Simulation summary

Formula, Symmetry, Functional, Remark, Orientationally averaged effective hole mass (harmonic average) [m0]
YSc2InAlN5, "Imm2, No. 44", GGA-PBEsol, -, 0.435
Pb2SiGeO8, "Pm, No. 6", AM05, doubtful, 7.274